CoAg (P-6m2), -2.4% uniaxial strain along [1-100]
functional: EAM (force field)
mean atomic volume: 14 Å³ per atom

ordered Zr0.5Ti0.5N (R-3m), -3.6% [11-20] uniaxial strain, lateral dimensions fixed
functional: PET-OMAD-S (machine-learned potential)
strain energy: 19.04 meV atom⁻¹
uniaxial tensile stress (negative in compression): -16.91 GPa

Li4O4Re (I4/m)
functional: CHGNet 0.3.0 (machine-learned potential)
remark: doubtful: it relaxed to a cell whose proportions differ from the given one's by over 8%
single-crystal elastic constant C44: 14.10 GPa
polycrystalline Poisson's ratio ν (Hill average): 0.358

Au6CdZrSe6 (R3), at 2 GPa
functional: PBEsol
mean atomic volume: 22 Å³ per atom